Computed values

[MACE-MPA-0 (machine-learned potential)] Sr2YInSe5 (Cmc21, no. 36): lowest zone-center optical phonon frequency (negative if imaginary) = 38.54 cm^-1
[PBE+D3(BJ)] ZnTe (zinc telluride) (F-43m, no. 216): calculated energy band gap = 1.28 eV; vs expt.: band gap 2.26 eV (298 K)
[DFT-r2SCAN] MnSe (I-4m2): magnetization M = 0.00 μB/atom
[PBE+D3(BJ)] CdCl2 (cadmium chloride) (R-3m, no. 166), +1% biaxial strain in the (0001) plane: E_strained − E_unstrained = 0.732 meV per atom, average in-plane stress (tensile positive) = 0.628 GPa
[DFT-PBEsol] SnGeSi2O8 (Cmmm, no. 65): electron effective mass m* = 0.30 m0
[PBE+D3(BJ)] SnSSe (C2/m, no. 12): E_form = -0.45 eV/atom
[PBE+U] MnTi2O5 (Cmcm, no. 63): E_form = -3.15 eV/atom
[DFT-PBE] RhCo3Si4 (R3, no. 146), +0.8% biaxial strain in the (0001) plane: a = 6.420 Å, cell length c = 7.812 Å, ρ = 7.003 g/cm3, average nearest-neighbor distance ⟨dNN⟩ = 2.345 Å, shortest Rh–neighbor distance in the first coordination shell = 2.410 Å, longest Rh bond length in the first coordination shell = 2.804 Å